Task: estimate the GGA-PBEsol result for the (1 0 0) KH2N surface (P2_12_12, orthorhombic) (9.2 Å film).
Answer: E_surf 0.19 J/m^2

Task: estimate the HSE06 result for P substituting for Se in Sc2S2Se (Immm) (1 in 7).
Answer: calculated width of the largest electronic gap close to E_F 1.305 eV, calculated gap between the highest occupied and lowest unoccupied levels 1.305 eV, total spin magnetic moment of the cell 1 μB and max. atomic spin moment m_s 0.564 μB